Crystal & Space group & System & Theory & Remark & Result \\
\hline
BaCaO2 & Pnma & (010) surface, 3.7 Å film & HSEsol & - & calculated E$_{gap}$ 2.3 eV \\
LuCu2O4 & I41/a & Hg substituting for Cu, 1 in 8 & MACE-MPA-0 (machine-learned potential) & - & ΔE$_{sub}$ 1.5 eV \\
BaV$_2$MoO$_8$ & C2/m & - & DFT (PBEsol) & doubtful & largest local spin magnetic moment μ$_{spin}$ 1.057 Bohr magnetons \\
Ti$_3$Ru$_4$Al & Fmmm & - & PBEsol+DMFT & - & maximum PM-phase persistent d-shell moment 0.039 Bohr magnetons; max. d-shell μ$_{inst}$ 1.544 Bohr magnetons; mass enhancement factor 1.098 \\
Ta3WCr8 & P3m1 & V substituting for Cr (site 2 of 4), 1 in 24 & DFT (r2SCAN) & - & unit-cell edge length a 4.854 Å; c 7.961 Å; average distance from the dopant site to its 6 nearest neighbors 2.465 Å; atomic volume change ΔΩ/Ω$_0$ 0.391 % \\
Ta$_2$MoN$_3$ & P-62m & neutral Ta-on-Mo antisite defect (Ta$_{Mo}$), 36-atom cell, from the pure elements & LAK & doubtful: it includes the strain energy of another functional's geometry & formation energy -2.2 eV \\
Ba$_2$PrSbO$_6$ & R-3 & neutral Pr vacancy (V$_{Pr}$), 40-atom cell & PBEsol+SOC & doubtful & total magnetization of the cell 2.869 Bohr magnetons; largest local spin magnetic moment μ$_{spin}$ 1.055 Bohr magnetons; largest magnitude of the atomic orbital moment μ$_L$ 0.591 Bohr magnetons \\
WTe2 & Pmn21 & - & r²SCAN+D3(BJ) & - & electronic density of states near the Fermi level (within about 0.4 eV) 0.222 states/eV per atom \\
Y3Ag4InS8 & C2/m & Co substituting for Ag (site 1 of 3), 1 in 8 & DFT (PBEsol) & - & largest local spin magnetic moment μ$_{spin}$ 1.903 Bohr magnetons \\
Cs$_4$RuO$_4$ & I4/m & - & r²SCAN+D3(BJ)-ATM & not the ground state & calculated widest gap in the density of states around E$_F$ 0.649 eV; calculated gap between the highest occupied and lowest unoccupied levels 0.649 eV \\
LaZnIn & P63mc & Cd substituting for In, 1 in 8 & DFT (r2SCAN) & - & ΔE$_{sub}$ 0.8 eV \\
(100)-oriented Ir$_4$Ni surface & I4/m & 8.9 Å film & DFT (PBEsol) & - & surface formation energy 3.6 J/m² \\
CuNiCo6Al4 & I4/mmm & - & DFT (PBEsol) & - & bulk modulus K 199 GPa \\
ordered HgSe$_{0.5}$S$_{0.5}$ & Cm & - & DFT (r2SCAN) & - & bulk modulus K 53 GPa \\
Hf$_4$TeSe$_3$H$_4$I$_4$ & R3m & - & r²SCAN+D3(BJ) & - & calculated E$_{gap}$ 1.9 eV \\
Hf5Te4 & I4/m & W substituting for Hf (13-fold site), 1 in 15 & hybrid DFT (HSE06) & - & ΔE$_{sub}$ 2.1 eV \\
(010)-oriented Hf$_2$CoAu surface & P2$_1$/m & 8.3 Å film & hybrid DFT (HSE06) & - & workfunction 4.0 eV \\
Cs$_8$SeCl$_5$Br$_2$ & P2/m & far pair & DFT (PBEsol) & - & calculated widest gap in the density of states around E$_F$ 3.157 eV; calculated gap between the highest occupied and lowest unoccupied levels 0.127 eV \\
BeP$_2$ (beryllium diphosphide) & C2/c & Rh dopant on a P site (Rh$_{P}$) (site 1 of 5), 1 in 16 & evGW0@r²SCAN & - & calculated widest gap in the density of states around E$_F$ 1.372 eV; calculated gap between the highest occupied and lowest unoccupied levels 1.372 eV \\
NaNbS6 & Cc & neutral He interstitial, 32-atom cell & hybrid DFT (HSE06) & - & calculated widest gap in the density of states around E$_F$ 2.554 eV; calculated gap between the highest occupied and lowest unoccupied levels 2.554 eV \\
(001)-oriented NbNiAs surface & Pnma & 10.8 Å film & SG4 & - & workfunction 3.9 eV \\
ZnV$_2$O$_4$ & P3m1 & neutral interstitial O (O$_{i}$), 42-atom cell, from the pure elements & r²SCAN+rVV10 & doubtful: it includes the strain energy of another functional's geometry & formation energy -0.1 eV \\
ordered Ba$_{0.5}$Sr$_{1.5}$Au$_2$Sn & C2 & - & DFT (r2SCAN) & - & average nearest-neighbor distance around Ba (CN = 15) 3.670 Å; average nearest-neighbor distance around Sr (CN = 15) 3.647 Å \\
ordered Mg$_{1.5}$Zn$_{0.5}$GaPN$_4$ & P1 & - & r²SCAN+D3(BJ)-ATM & - & total (electronic + ionic) dielectric constant 9 \\
(11-20)-oriented RuIrPd surface & P3m1 & 8.1 Å film & DFT-LDA & doubtful: it includes the strain energy of another functional's geometry & surface formation energy 3.4 J/m² \\
PdTa$_2$Te$_6$ & C2/m & neutral Pd-on-Te antisite defect (Pd$_{Te}$) (site 3 of 3), 27-atom cell & r²SCAN+rVV10 & - & average outward displacement of the defect's nearest neighbors 0.124 Å; largest host-atom relaxation distance 0.410 Å \\
(100)-oriented TiVC surface & I-4m2 & 4.1 Å film & WC & doubtful: it includes the strain energy of another functional's geometry & surface formation energy 2.3 J/m² \\
CaPtF$_6$ (calcium hexafluoroplatinate) & R-3 & Ga dopant on a Pt site (Ga$_{Pt}$), 1 in 4 & DFT (r2SCAN) & - & calculated widest gap in the density of states around E$_F$ 3.154 eV; calculated gap between the highest occupied and lowest unoccupied levels 0.000 eV \\
MgMnC$_2$O$_6$ & R-3 & F dopant on an O site (F$_{O}$), 1 in 18 & DFT (PBEsol) & - & calculated widest gap in the density of states around E$_F$ 1.518 eV; calculated gap between the highest occupied and lowest unoccupied levels 1.518 eV \\
(110)-oriented Sc$_2$Zr$_3$C$_4$ surface & C2/m & 12.5 Å film & vdW-DF3-opt2 & doubtful: it includes the strain energy of another functional's geometry & surface formation energy 3.0 J/m² \\
(100)-oriented ordered InP$_{0.5}$As$_{0.5}$ surface & Pmn2$_1$ & 6.3 Å film & hybrid DFT (HSE06) & - & calculated lowest direct bandgap 1.145 eV \\
ScInO$_3$ & R3 & Ge dopant on an In site (Ge$_{In}$) (site 1 of 2), 1 in 8 & SCAN+rVV10 & doubtful & total magnetization of the cell 0.407 Bohr magnetons; largest local spin magnetic moment μ$_{spin}$ 0.031 Bohr magnetons \\